{"compound": "SrCa2Ir", "space_group": "Cmcm", "system": "(001)-oriented surface, slab thickness = 13.8 Å", "method": "r2SCAN+SOC", "work function [eV]": 2.77}
{"compound": "Rb3TlLa2In2O8", "space_group": "C2/m", "method": "MACE-MPA-0 (machine-learned potential)", "bulk modulus [GPa]": 70}
{"compound": "t-HfO2", "system": "(101)-oriented surface, slab thickness = 11.7 Å", "experimental value": "HfO2 (phase not stated): electron affinity 2.5 eV", "method": "DFT-PBEsol", "electron affinity [eV]": 2.62}
{"compound": "CdSnZnO3", "space_group": "P21/m", "system": "(010)-oriented surface, slab thickness = 6.6 Å", "method": "r2SCAN+D3(BJ)", "electron affinity [eV]": 4.10}
{"compound": "LiBaP", "space_group": "P63/mmc", "system": "(11-20)-oriented surface, slab thickness = 4.5 Å", "method": "DFT-PBEsol", "surface energy [J/m²]": 0.58}
{"compound": "Pb3SnSe3Te", "space_group": "Amm2", "system": "neutral Te-on-Se antisite (next to 5 Pb and 1 Sn), 32-atom cell", "method": "mBJ", "remark": "doubtful: the cells may differ in a second way, such as a distortion that only some of them made, so their differences needn't come from the stated change", "theoretical widest gap near the Fermi level [eV]": 0.365, "theoretical gap between filled and empty levels [eV]": 0.365}
{"compound": "InAuAs2", "space_group": "C2/m", "system": "(010) surface, 7.4 Å film", "method": "r2SCAN+SOC", "density of states within about 0.2 eV of the Fermi level [states/eV per atom]": 0.398}
{"compound": "Hf5Si3", "space_group": "P63/mcm", "system": "Co substituting for Si, 1 in 12", "method": "PET-OMat-S (machine-learned potential)", "substitution energy [eV]": 1.41}